Computed values

Q: What does r²SCAN+rVV10 with HSE06 band edges give for Cs2O(0001) [R-3m] on top of ZnP2(001) [P4_32_12]?
A: The valence band offset (Cs2O relative to ZnP2) is 1.26 eV and the conduction band offset (Cs2O relative to ZnP2) is 1.41 eV.

Task: estimate the r²SCAN+rVV10 with HSE06 band edges result for Ag2SeO4(011) [Fddd] on top of BaTiO3(11-20) [R3m].
Answer: valence band offset (Ag2SeO4 relative to BaTiO3) -0.239 eV and conduction band offset (Ag2SeO4 relative to BaTiO3) -1.87 eV

Task: estimate the r²SCAN+rVV10 with HSE06 band edges result for R-3 CaMgC2O6(10-11) on P63/mmc CuAlO2(11-20).
Answer: valence band offset (CaMgC2O6 relative to CuAlO2) -2.73 eV and conduction band offset (CaMgC2O6 relative to CuAlO2) 0.964 eV

Task: estimate the r²SCAN+rVV10 with HSE06 band edges result for Ba5Sb4(001) [Cmce] on top of Te2SO7(010) [Pmn2_1].
Answer: valence band offset (Ba5Sb4 relative to Te2SO7) 3.24 eV and conduction band offset (Ba5Sb4 relative to Te2SO7) -0.872 eV

Q: What does r²SCAN+rVV10 with HSE06 band edges give for MgV2O6(10-1) [C2/m] on top of Y2SiO5(20-1) [C2/c]?
A: The valence band offset (MgV2O6 relative to Y2SiO5) is -0.402 eV and the conduction band offset (MgV2O6 relative to Y2SiO5) is -2.98 eV.

Task: estimate the r²SCAN+rVV10 with HSE06 band edges result for C2/c ZnSiO3(100) on R-3 ScCl3(0001).
Answer: valence band offset (ZnSiO3 relative to ScCl3) 1.63 eV and conduction band offset (ZnSiO3 relative to ScCl3) 2.03 eV

Task: estimate the r²SCAN+rVV10 with HSE06 band edges result for YCuO2(10-10) [P6_3/mmc] on top of As2Te3(100) [C2/m].
Answer: valence band offset (YCuO2 relative to As2Te3) -0.942 eV and conduction band offset (YCuO2 relative to As2Te3) 2.32 eV

Task: estimate the r²SCAN+rVV10 with HSE06 band edges result for CdSnP2(110) [I-42d] on top of BaTiO3(100) [P4mm], coincidence cell 4.
Answer: valence band offset (CdSnP2 relative to BaTiO3) 2.24 eV and conduction band offset (CdSnP2 relative to BaTiO3) 0.153 eV

Task: estimate the r²SCAN+rVV10 with HSE06 band edges result for BaMg2Bi2(0001) [P-3m1] on top of NbFeSb(100) [F-43m], coincidence cell 2.
Answer: valence band offset (BaMg2Bi2 relative to NbFeSb) 0.572 eV and conduction band offset (BaMg2Bi2 relative to NbFeSb) -0.114 eV

Task: estimate the r²SCAN+rVV10 with HSE06 band edges result for Pm-3m SrTiO3(110) on P-43m Cu3NbSe4(110), fit 2.
Answer: valence band offset (SrTiO3 relative to Cu3NbSe4) -1.99 eV and conduction band offset (SrTiO3 relative to Cu3NbSe4) -0.805 eV

Q: What does r²SCAN+rVV10 with HSE06 band edges give for R3m InSe(0001) on R-3m KHoS2(0001) (remark: 4f levels left out)?
A: The valence band offset (InSe relative to KHoS2) is -1.34 eV and the conduction band offset (InSe relative to KHoS2) is -3.40 eV.

Q: What does r²SCAN+rVV10 with HSE06 band edges give for BiO2(100) [C2/c] on top of BN(110) [F-43m]?
A: The valence band offset (BiO2 relative to BN) is 1.80 eV and the conduction band offset (BiO2 relative to BN) is -1.69 eV.

Task: estimate the r²SCAN+rVV10 with HSE06 band edges result for GdTaO4(001) [P2/c] on top of Cu3NbSe4(110) [P-43m] (remark: 4f levels left out).
Answer: valence band offset (GdTaO4 relative to Cu3NbSe4) -3.17 eV and conduction band offset (GdTaO4 relative to Cu3NbSe4) 0.285 eV

Q: What does r²SCAN+rVV10 with HSE06 band edges give for Mg2GeO4(110) [Fd-3m] on top of GeTe(110) [Fm-3m]?
A: The valence band offset (Mg2GeO4 relative to GeTe) is -3.72 eV and the conduction band offset (Mg2GeO4 relative to GeTe) is 1.25 eV.

Task: estimate the r²SCAN+rVV10 with HSE06 band edges result for ZnSe(110) [F-43m] on top of Sr3SiO(100) [Pnma].
Answer: valence band offset (ZnSe relative to Sr3SiO) -1.81 eV and conduction band offset (ZnSe relative to Sr3SiO) -0.155 eV

Task: estimate the r²SCAN+rVV10 with HSE06 band edges result for WSe2(0001) [P6_3/mmc] on top of GaN(0001)A [P6_3mc].
Answer: valence band offset (WSe2 relative to GaN) 0.671 eV and conduction band offset (WSe2 relative to GaN) -1.11 eV

Task: estimate the r²SCAN+rVV10 with HSE06 band edges result for Sr2NBr(10-14) [R-3m] on top of GaAs(110) [F-43m].
Answer: valence band offset (Sr2NBr relative to GaAs) -0.588 eV and conduction band offset (Sr2NBr relative to GaAs) 0.985 eV

Task: estimate the r²SCAN+rVV10 with HSE06 band edges result for MgO(100) [Fm-3m] on top of ZnGa2O4(100) [Fd-3m].
Answer: valence band offset (MgO relative to ZnGa2O4) 2.05 eV and conduction band offset (MgO relative to ZnGa2O4) 4.32 eV

Task: estimate the r²SCAN+rVV10 with HSE06 band edges result for R-3m KHoS2(0001) on P-3m1 MgI2(0001) (remark: 4f levels left out).
Answer: valence band offset (KHoS2 relative to MgI2) 3.54 eV and conduction band offset (KHoS2 relative to MgI2) 2.58 eV

Task: estimate the r²SCAN+rVV10 with HSE06 band edges result for NaH(100) [Fm-3m] on top of BaS3(100) [P-42_1m], coincidence cell 2.
Answer: valence band offset (NaH relative to BaS3) -0.226 eV and conduction band offset (NaH relative to BaS3) 2.22 eV

Q: What does r²SCAN+rVV10 with HSE06 band edges give for CaPtF6(11-20) [R-3] on top of BaSnO3(100) [Pm-3m]?
A: The valence band offset (CaPtF6 relative to BaSnO3) is -1.09 eV and the conduction band offset (CaPtF6 relative to BaSnO3) is 0.976 eV.

Task: estimate the r²SCAN+rVV10 with HSE06 band edges result for F-43m BP(100) on Pmc21 ScAlN2(010) [wurtzite (10-10)].
Answer: valence band offset (BP relative to ScAlN2) 2.31 eV and conduction band offset (BP relative to ScAlN2) 0.0455 eV

Q: What does r²SCAN+rVV10 with HSE06 band edges give for AlInAs2(112) [P-4m2] [zincblende (110)] on top of Ba2ZnO3(001) [C2/c], coincidence cell 3?
A: The valence band offset (AlInAs2 relative to Ba2ZnO3) is 1.97 eV and the conduction band offset (AlInAs2 relative to Ba2ZnO3) is -1.10 eV.

Task: estimate the r²SCAN+rVV10 with HSE06 band edges result for MgNb2O6(100) [Pbcn] on top of Si(110) [Fd-3m].
Answer: valence band offset (MgNb2O6 relative to Si) -3.54 eV and conduction band offset (MgNb2O6 relative to Si) 0.529 eV

Task: estimate the r²SCAN+rVV10 with HSE06 band edges result for LiB3O5(100) [Pna2_1] on top of InSe(0001) [P6_3/mmc].
Answer: valence band offset (LiB3O5 relative to InSe) -3.67 eV and conduction band offset (LiB3O5 relative to InSe) 3.63 eV

Task: estimate the r²SCAN+rVV10 with HSE06 band edges result for P21/c Ba3As14(010) on F-43m InP(110).
Answer: valence band offset (Ba3As14 relative to InP) -0.398 eV and conduction band offset (Ba3As14 relative to InP) -0.0215 eV

Q: What does r²SCAN+rVV10 with HSE06 band edges give for Fe3Al2Si3(001) [P-1] on top of KDyS2(0001) [R-3m] (remark: 4f levels left out)?
A: The valence band offset (Fe3Al2Si3 relative to KDyS2) is 0.939 eV and the conduction band offset (Fe3Al2Si3 relative to KDyS2) is -1.22 eV.

Q: What does r²SCAN+rVV10 with HSE06 band edges give for RuTe2(111) [Pa-3] on top of MoSe2(0001) [P6_3/mmc]?
A: The valence band offset (RuTe2 relative to MoSe2) is -0.492 eV and the conduction band offset (RuTe2 relative to MoSe2) is -1.19 eV.

Task: estimate the r²SCAN+rVV10 with HSE06 band edges result for NaMgAs(001) [P4/nmm] on top of CsGeI3(11-20) [R3m].
Answer: valence band offset (NaMgAs relative to CsGeI3) 0.949 eV and conduction band offset (NaMgAs relative to CsGeI3) 1.64 eV

Q: What does r²SCAN+rVV10 with HSE06 band edges give for Bi2O2Te(101) [I4/mmm] on top of Si(111) [Fd-3m]?
A: The valence band offset (Bi2O2Te relative to Si) is -0.485 eV and the conduction band offset (Bi2O2Te relative to Si) is -1.40 eV.

Task: estimate the r²SCAN+rVV10 with HSE06 band edges result for WSe2(0001) [P6_3/mmc] on top of NdSF(001) [P4/nmm] (remark: 4f levels left out).
Answer: valence band offset (WSe2 relative to NdSF) 1.82 eV and conduction band offset (WSe2 relative to NdSF) 1.18 eV

Task: estimate the r²SCAN+rVV10 with HSE06 band edges result for Ga2O3(100) [C2/m] on top of GeO2(110) [P4_2/mnm].
Answer: valence band offset (Ga2O3 relative to GeO2) 2.18 eV and conduction band offset (Ga2O3 relative to GeO2) 2.60 eV